Computed values

CaMnRuSi2 (I-4m2), spins 120° spiral; DFT (PBEsol); mean distance to the closest neighbouring atom: 2.512 angstrom
Cd3 Hg2 S8 Zn3 (P3m1, no. 156), -1.5% uniaxial deformation along [0001], cell otherwise fixed; DFT (r2SCAN); mean distance to the closest neighbouring atom: 2.422 angstrom; distance from zinc to the closest atom in its first coordination shell: 2.306 angstrom; longest center-to-vertex distance in the Zn coordination polyhedron: 2.414 angstrom
Ag1 Ru7 (Fm-3m, no. 225), in the AgAl₇ lattice; DFT (r2SCAN); mean distance to the closest neighbouring atom: 2.833 angstrom; mean distance d_avg of the 12 nearest atoms from the Ru site: 2.833 angstrom
InAl7N2Sb6 (Pmm2), on the lattice of InAl7N2As6; DFT (PBEsol); mean distance to the closest neighbouring atom: 2.288 angstrom; mean distance d_avg of the 4 nearest atoms from the Sb site: 2.770 angstrom
Ba1 Bi1 Cu1 S3 (P2₁/m, no. 11), +1.5% uniaxial deformation along [010], cell otherwise fixed; DFT (r2SCAN); mean distance to the closest neighbouring atom: 2.651 angstrom; distance from sulfur to the closest atom in its first coordination shell: 2.355 angstrom; longest center-to-vertex distance in the S coordination polyhedron: 3.228 angstrom
Au2 Ni2 O6 Te1 (C2/m, no. 12), in the Ag₂Ni₂TeO₆ lattice; DFT (PBEsol); mean distance to the closest neighbouring atom: 2.050 angstrom; mean distance d_avg of the 4 nearest atoms from the Au site: 2.386 angstrom
Hf2 Ir1 Si2 (P4/mbm, no. 127), +1.5% [100]/[001] shear strain; DFT (r2SCAN); mean distance to the closest neighbouring atom: 2.510 angstrom; distance from hafnium to the closest atom in its first coordination shell: 2.692 angstrom; longest center-to-vertex distance in the Hf coordination polyhedron: 3.272 angstrom
ScIrPdB2 (I-4m2), on the lattice of ScIrCoB2; DFT (r2SCAN); mean distance to the closest neighbouring atom: 2.132 angstrom; mean distance d_avg of the 4 nearest atoms from the Pd site: 2.204 angstrom